Crystal & Functional & Remark & Result \\
\hline
one Al atom on free-standing graphene with a divacancy & r²SCAN+rVV10 & not checked against measurements; a trap on the path costs more to leave; leaving the opening costs more & cross-layer diffusion barrier starting at the landing site 0.27 eV \\
single Pd atom on freestanding pristine monolayer GaS & HSE06+rVV10 on r²SCAN+rVV10 geometries & not checked against measurements; a trap on the path costs more to leave & cross-layer diffusion barrier starting at the landing site 0.49 eV \\
one Li atom on free-standing monolayer 1H-NbS2 with one S vacancy in the upper face & rev-vdW-DF2 & not checked against measurements; from below, a trap on the path costs more to leave & energy barrier for penetration through the sheet from above, measured from the landing site 3.30 eV; penetration barrier from below, relative to the landing site 3.07 eV \\
one Cu atom on free-standing monolayer 1H-NbS2 with two S vacancies, one in each face and as close as they can be & rev-vdW-DF2 & not checked against measurements & cross-layer diffusion barrier starting at the landing site 1.22 eV \\
one Al atom on a perfect, vacancy-free 1H-MoSe2 ML sheet (freestanding) & r²SCAN+rVV10 & not checked against measurements & cross-layer diffusion barrier starting at the landing site 1.98 eV \\
one Cr atom on free-standing monolayer 1H-MoS2 with a 21.8° tilt boundary of pentagons and heptagons, with Mo-Mo bonds & rev-vdW-DF2 on r²SCAN+rVV10 geometries & not checked against measurements; assumes that the spin changes freely; leaving the opening costs more & cross-layer diffusion barrier starting at the landing site 0.49 eV \\
individual K atom on a free-standing 1H-MoS2 membrane with a single-atom Mo vacancy & RPBE on r²SCAN+rVV10 geometries & not checked against measurements & cross-layer diffusion barrier starting at the landing site 2.90 eV \\
one Na atom on free-standing monolayer 1T-PtSe2 with one Pt vacancy & HSE06+rVV10 on r²SCAN+rVV10 geometries & not checked against measurements & energy barrier for penetration through the sheet from above, measured from the landing site 1.20 eV; penetration barrier from below, relative to the landing site 1.16 eV \\
one Mn atom on free-standing monolayer 1H-MoSe2 with two Se vacancies, one in each face and as close as they can be & RPBE on r²SCAN+rVV10 geometries & not checked against measurements; the top is a crossing of two electronic states; assumes that the spin changes freely & cross-layer diffusion barrier starting at the landing site 2.06 eV \\
single Cu atom on a freestanding h-BN sheet, one layer thick, with a divacancy & r²SCAN+rVV10 & not checked against measurements; the atom falls into the opening, which then holds it; leaving the opening costs more & cross-layer diffusion barrier starting at the landing site 0.00 eV \\
lone calcium adatom on suspended monolayer graphene with a single C vacancy whose 3 bordering atoms are all nitrogen substitutionals & RPBE on r²SCAN+rVV10 geometries & not checked against measurements & cross-layer diffusion barrier starting at the landing site 4.76 eV \\
pristine monolayer hexagonal BN (h-BN), free-standing, with a single tin atom on it & rev-vdW-DF2 on r²SCAN+rVV10 geometries & not checked against measurements; assumes that the spin changes freely & cross-layer diffusion barrier starting at the landing site 8.40 eV \\
single Sr adatom on suspended graphene with a tetravacancy made by removing one C atom and its three neighbours, each of its 6 edge atoms terminated by one H & rev-vdW-DF2 on r²SCAN+rVV10 geometries & not checked against measurements; leaving the opening costs more & cross-layer diffusion barrier starting at the landing site 0.90 eV \\
single Bi atom on a freestanding h-BN sheet, one layer thick, with a divacancy & rev-vdW-DF2 on r²SCAN+rVV10 geometries & not checked against measurements; leaving the opening costs more & cross-layer diffusion barrier starting at the landing site 2.63 eV \\
one Y atom on a perfect, vacancy-free 1H-MoS2 ML sheet (freestanding) & rev-vdW-DF2 on r²SCAN+rVV10 geometries & not checked against measurements & cross-layer diffusion barrier starting at the landing site 4.42 eV \\
single Mg atom on suspended graphene with a hexavacancy (one C6 ring missing) whose 6 rim atoms are each saturated with one F & rev-vdW-DF2 on r²SCAN+rVV10 geometries & not checked against measurements; a trap on the path costs more to leave & cross-layer diffusion barrier starting at the landing site 0.04 eV \\
one Ru atom on free-standing graphene with a Stone-Wales defect & RPBE on r²SCAN+rVV10 geometries & not checked against measurements; assumes that the spin changes freely & cross-layer diffusion barrier starting at the landing site 2.93 eV \\
lone silver (Ag) atom on free-standing pristine monolayer 1H-WSe2, lattice stretched 2% in both in-plane directions & RPBE on r²SCAN+rVV10 geometries & not checked against measurements & cross-layer diffusion barrier starting at the landing site 3.98 eV \\
Cs (single atom) / free-standing pristine 1L 1T-HfSe2 & HSE06+rVV10 on r²SCAN+rVV10 geometries & not checked against measurements; may not be converged & cross-layer diffusion barrier starting at the landing site 7.70 eV \\
pristine monolayer hexagonal BN (h-BN), free-standing, with a single palladium atom on it & RPBE on r²SCAN+rVV10 geometries & not checked against measurements & cross-layer diffusion barrier starting at the landing site 6.47 eV \\
Na adatom on free-standing O-doped 1H-MoSe2 monolayer (one upper-face Se replaced by O) & RPBE on r²SCAN+rVV10 geometries & not checked against measurements & energy barrier for penetration through the sheet from above, measured from the landing site 5.35 eV; penetration barrier from below, relative to the landing site 4.92 eV \\
one Ti atom on free-standing pristine graphene, at 4% biaxial tension & rev-vdW-DF2 on r²SCAN+rVV10 geometries & not checked against measurements & cross-layer diffusion barrier starting at the landing site 5.40 eV \\
one Sn atom on free-standing graphene with a six-atom hole (one ring) whose 6 rim atoms each carry one F & r²SCAN+rVV10 & not checked against measurements; a trap on the path costs more to leave; the highest hop lies on one face, not in the crossing & cross-layer diffusion barrier starting at the landing site 0.54 eV \\
one Ti atom on an unsupported 1H-MoS2 monolayer in which a single Mo is replaced with Re & RPBE on r²SCAN+rVV10 geometries & not checked against measurements & cross-layer diffusion barrier starting at the landing site 1.75 eV \\
single W atom on unsupported 1H-phase MoS2 monolayer with a Mo vacancy and three of the S atoms bonded to it also missing, cut from the upper face & HSE06+rVV10 on r²SCAN+rVV10 geometries & not checked against measurements; leaving the opening costs more & energy barrier for penetration through the sheet from above, measured from the landing site 0.19 eV; penetration barrier from below, relative to the landing site 0.59 eV \\
one Pd atom on free-standing pristine graphene, at 4% biaxial tension & rev-vdW-DF2 on r²SCAN+rVV10 geometries & not checked against measurements & cross-layer diffusion barrier starting at the landing site 9.14 eV \\
one tungsten atom on a suspended hexagonal BN single layer with a four-atom nanopore centred on a missing N site, its three neighbours also missing & HSE06+rVV10 on r²SCAN+rVV10 geometries & not checked against measurements; leaving the opening costs more & cross-layer diffusion barrier starting at the landing site 0.07 eV \\
one Re atom on a perfect, vacancy-free 1H-MoS2 ML sheet (freestanding) & HSE06+rVV10 on r²SCAN+rVV10 geometries & not checked against measurements; the top is a crossing of two electronic states; a trap on the path costs more to leave; assumes that the spin changes freely & cross-layer diffusion barrier starting at the landing site 0.94 eV \\
one Ag atom on free-standing monolayer 1H-MoS2 with two neighbouring empty S columns & r²SCAN+rVV10 & not checked against measurements & cross-layer diffusion barrier starting at the landing site 2.89 eV \\
single Rh atom on free-standing ML 1T-ZrS2 with a top-bottom S vacancy pair at the shortest possible separation & RPBE on r²SCAN+rVV10 geometries & not checked against measurements; the empty opening is metastable; leaving the opening costs more & cross-layer diffusion barrier starting at the landing site 1.02 eV \\
Pt single atom on free-standing 1L h-BN with a four-atom vacancy cluster (one N plus three neighbours) terminated by 6 H, one per rim atom & RPBE on r²SCAN+rVV10 geometries & not checked against measurements & cross-layer diffusion barrier starting at the landing site 1.20 eV \\
one Mo atom on free-standing pristine monolayer 1H-WSe2, at 4% biaxial tension & RPBE on r²SCAN+rVV10 geometries & not checked against measurements; may not be converged; a trap on the path costs more to leave; assumes that the spin changes freely & cross-layer diffusion barrier starting at the landing site 0.13 eV \\